Simulation summary

The (10-10) face of Cu1 Pd3 Sn4 (P-3m1, #164) (3.6 Å thick) was studied in r²SCAN+D3(BJ)-ATM (remark: doubtful), where its D(E) averaged from about 0.2 eV below to about 0.2 eV above E_F equals 0.454 states/eV per atom. Bi1 In2 (P63/mmc, #194) was studied in DFT-PBE, where its D(E) averaged from about 0.2 eV below to about 0.2 eV above E_F equals 0.396 states/eV per atom.